gas-phase dissociative ionization e⁻ + In(allyl)Me → InMe⁺ + allyl + 2 e⁻
functional: ωB97M-V//ωB97X-D3(BJ)
remark: not checked against measurements
thermochemical reaction threshold ΔE(0 K): 7.92 eV

gas-phase DEA reaction InClBr₂ + e⁻ → InClBr + Br⁻
functional: PBE0-D3(BJ)//ωB97X-D3(BJ)
remark: not checked against measurements
thermochemical reaction threshold ΔE(0 K): -0.14 eV

gas-phase dissociative electron attachment e⁻ + GaMe(SMe) → GaMe + SMe⁻
functional: CCSD(T)//ωB97X-D3(BJ)
remark: not checked against measurements
thermochemical reaction threshold ΔE(0 K): -0.02 eV

electron-induced loss of a singly charged hydrogen cation from gas-phase Ir(O)H leaving neutral IrO and 2 free electrons
functional: ωB97M-V//ωB97X-D3(BJ)
remark: not checked against measurements; a ground state's spin is unsure
thermochemical reaction threshold ΔE(0 K): 16.42 eV

gas-phase dissociative electron attachment e⁻ + Ga(MeCp)Me2 → GaMe2⁻ + MeCp
functional: ωB97M-V//ωB97X-D3(BJ)
remark: not checked against measurements
thermochemical reaction threshold ΔE(0 K): 1.88 eV

GaCl₂⁻ formation through loss of neutral NSi₂H₆ in DEA to gaseous GaCl₂(NSi₂H₆)
functional: ωB97M-V//ωB97X-D3(BJ)
remark: not checked against measurements
thermochemical reaction threshold ΔE(0 K): 0.78 eV

gas-phase dissociative ionization e⁻ + SiMe3Cl → SiMe2Cl⁺ + CH3 + 2 e⁻
functional: PBE0-D3(BJ)//ωB97X-D3(BJ)
remark: not checked against measurements
thermochemical reaction threshold ΔE(0 K): 10.57 eV

the gas-phase dissociative electron attachment e⁻ + GaMe(dmae) → Ga(dmae) + CH3⁻, dmae: 2-dimethylaminoethoxo
functional: PBE0-D3(BJ)//ωB97X-D3(BJ)
remark: not checked against measurements
thermochemical reaction threshold ΔE(0 K): 1.17 eV

gas-phase dissociative electron attachment e⁻ + Hacnac → acnac⁻ + H, parent molecule: 4-methylamino-3-penten-2-one, acnac: the neutral radical of the 4-methylamino-3-penten-2-onato ligand
functional: r2SCAN-D4//ωB97X-D3(BJ)
remark: not checked against measurements
thermochemical reaction threshold ΔE(0 K): 1.73 eV

the gas-phase ion-pair formation e⁻ + TiCpH2 → TiCpH⁺ + H⁻ + e⁻
functional: B2GP-PLYP-D3(BJ)//ωB97X-D3(BJ)
remark: not checked against measurements
thermochemical reaction threshold ΔE(0 K): 8.46 eV

the gas-phase ion-pair formation e⁻ + C2H4 → C2H3⁺ + H⁻ + e⁻, parent molecule: ethylene
functional: r2SCAN-D4//ωB97X-D3(BJ)
remark: not checked against measurements
thermochemical reaction threshold ΔE(0 K): 12.54 eV

gas-phase dissociative ionization e⁻ + MoCl4(OMe) → MoCl4⁺ + OCH3 + 2 e⁻
functional: PBE0-D3(BJ)//ωB97X-D3(BJ)
remark: not checked against measurements
thermochemical reaction threshold ΔE(0 K): 10.92 eV

GeCl⁻ formation by electron attachment to gas-phase GeClI with loss of a neutral iodine atom
functional: B2GP-PLYP-D3(BJ)//ωB97X-D3(BJ)
remark: not checked against measurements
thermochemical reaction threshold ΔE(0 K): 1.56 eV

gas-phase dissociative electron attachment e⁻ + Ta(iPr)F4 → TaF4 + iPr⁻
functional: r2SCAN-D4//ωB97X-D3(BJ)
remark: not checked against measurements
thermochemical reaction threshold ΔE(0 K): 2.99 eV

gas-phase dissociative electron attachment e⁻ + SnMe(OMe)2 → SnMe(OMe) + OCH3⁻
functional: ωB97M-V//ωB97X-D3(BJ)
remark: not checked against measurements
thermochemical reaction threshold ΔE(0 K): 0.30 eV

gas-phase DEA reaction SbHCl₂ + e⁻ → SbCl₂ + H⁻
functional: r2SCAN-D4//ωB97X-D3(BJ)
remark: not checked against measurements
thermochemical reaction threshold ΔE(0 K): 1.83 eV